Simulation summary

Crystal & Space group & Case & Theory & Remark & Substitutional energy [eV] \\
\hline
pentatantalum trisilicide & No. 69 & Cr incorporated on the Si sublattice (9-fold site), 1 in 12 & DFT (PBEsol) & - & 3.16 \\
HfSSe & No. 1 & As incorporated on the Se sublattice (site 1 of 5), 1 in 10 & HSE06+D3(BJ) & doubtful: it includes the strain energy of another functional's geometry & 2.56 \\
silver indium selenide & No. 166 & Pt incorporated on the In sublattice, 1 in 7 & AM05 & doubtful: it includes the strain energy of another functional's geometry & 0.23 \\
ilmenite-type cadmium metastannate & - & P incorporated on the Cd sublattice, 1 in 8 & MS-PBEl & doubtful: it includes the strain energy of another functional's geometry & 1.30 \\
HfSe & No. 109 & Bi incorporated on the Hf sublattice, 1 in 18 & DFT-LDA & doubtful: it includes the strain energy of another functional's geometry & 4.21 \\
Cr3Si-type trimolybdenum silicide & - & W incorporated on the Mo sublattice, 1 in 24 & HSE06 hybrid DFT & doubtful: it includes the strain energy of another functional's geometry & 0.37 \\
LaCoIn$_{5}$ & No. 123 & Mn incorporated on the Co sublattice, 1 in 4 & SevenNet-0 (machine-learned potential) & - & 0.25 \\
Ni$_{5}$Ge$_{3}$ & No. 193 & Si incorporated on the Ge sublattice, 1 in 12 & r2SCAN meta-GGA & - & -0.76 \\
BaCuBiTe$_{3}$ & No. 2 & Pb incorporated on the Bi sublattice, 1 in 6 & BEEF-vdW & doubtful: it includes the strain energy of another functional's geometry & -0.32 \\
Zr$_{2}$CrZn & No. 123 & Ni incorporated on the Cr sublattice, 1 in 8 & r2SCAN+rVV10 & - & -3.07 \\
Hg$_{2}$PoTe & No. 123 & Sn incorporated on the Po sublattice, 1 in 8 & PET-MAD-S 1.6 (machine-learned potential) & - & 0.39 \\
spinel Lu$_{2}$FeS$_{4}$ & - & Br incorporated on the S sublattice, 1 in 16 & HSE06 hybrid DFT & - & 0.99 \\
Cs4HF3 & Pm-3m & Cl substituting for F, 1 in 12 & vdW-DF3-opt1 & - & 1.64 \\
ilmenite-type magnesium titanate & - & Lu incorporated on the Ti sublattice, 1 in 8 & DFT-LDA & doubtful: it includes the strain energy of another functional's geometry & 2.54 \\
Ga$_{3}$Al$_{5}$P$_{5}$As$_{3}$ & No. 8 & Cd incorporated on the Ga sublattice (site 3 of 3), 1 in 6 & PET-OMAD-S (machine-learned potential) & - & 1.28 \\
Ti$_{13}$Nb$_{3}$ & No. 38 & Mo incorporated on the Ti sublattice (site 1 of 7), 1 in 26 & vdW-DF2 & doubtful: it includes the strain energy of another functional's geometry & -0.22 \\
In$_{2}$GaP$_{2}$As & No. 164 & Sn incorporated on the As sublattice, 1 in 4 & BEEF-vdW & doubtful & 0.18 \\
Ni5Cu3In4 & P3m1 & Pt substituting for Cu (next to 5 In and 9 Ni), 1 in 9 & HSE06 hybrid DFT & - & -0.73 \\
Sc$_{3}$VO$_{6}$ & No. 148 & Ti incorporated on the vanadium sublattice (site 2 of 2), 1 in 4 & HSE06 hybrid DFT & doubtful: it includes the strain energy of another functional's geometry & -0.54 \\
LaCuS$_{2}$ & No. 14 & Te incorporated on the S sublattice (3-fold site), 1 in 16 & r2SCAN+SOC & doubtful: it includes the strain energy of another functional's geometry & 1.17 \\
Sc$_{2}$Ag$_{3}$Ga$_{2}$ & No. 12 & Zn incorporated on the Ga sublattice, 1 in 8 & r2SCAN+SOC & doubtful: it includes the strain energy of another functional's geometry & 0.32 \\
Y$_{2}$AuCuSi$_{2}$ & No. 187 & Ni incorporated on the Cu sublattice, 1 in 4 & r2SCAN meta-GGA & - & -0.34 \\
Nb$_{5}$Al & No. 12 & Ga incorporated on the Al sublattice, 1 in 4 & r2SCAN meta-GGA & - & -0.11 \\
La$_{2}$Cu$_{3}$AuAs$_{4}$ & No. 21 & P incorporated on the As sublattice (site 3 of 3), 1 in 12 & optPBE-vdW & doubtful: it includes the strain energy of another functional's geometry & -0.15 \\